Calculations on neutral interstitial C in monoclinic Pd8MgCa3 (space group #8) (supercell of 36 atoms) with TM yield a density of states within about 0.4 eV of the Fermi energy of 0.524 states/eV per atom.

With r2SCAN, we obtain for monoclinic AgRhSr4 (space group #15) a density of states within about 0.4 eV of the Fermi energy of 0.577 states/eV per atom.

Calculations on tetragonal GaCo2W (space group #123) with HSE06 yield a density of states within about 0.4 eV of the Fermi energy of 0.255 states/eV per atom.

Calculations on a Cu-on-Fe substitution in monoclinic FeMn3B4 (space group #6) (1 in every 4 substituted) with HSE06 yield a density of states within about 0.4 eV of the Fermi energy of 0.254 states/eV per atom, a spin polarization around the Fermi energy of 8.77 %, a total spin moment per cell of 35.8 Bohr magnetons and a maximum atom-resolved spin moment of 2.807 Bohr magnetons.

Calculations on a neutral missing N atom (next to 2 Hf and 4 Ti) in monoclinic Ti4HfC2N3 (space group #12) (supercell of 30 atoms) with optPBE-vdW yield a density of states within about 0.4 eV of the Fermi energy of 0.337 states/eV per atom.

With PBEsol, we obtain for a Pd-on-Ag substitution in cubic Zn2AgSc (space group #216) (1 in every 8 substituted) a density of states within about 0.4 eV of the Fermi energy of 0.437 states/eV per atom.

Calculations on P substituting for C (site 3 of 8) in TaNbC2 (space group R3m) (12.5% P) with PBEsol yield a density of states within about 0.4 eV of the Fermi energy of 0.365 states/eV per atom.

Calculations on a neutral missing Ir atom (site 1 of 3) in orthorhombic Zn6AuIr5 (space group #71) (supercell of 24 atoms) with HSE06 yield a density of states within about 0.4 eV of the Fermi energy of 0.313 states/eV per atom.